DFT results

CsCl-type FeSi
functional: N12
DOS within ~0.2 eV of E_F: 0.390 states/eV per atom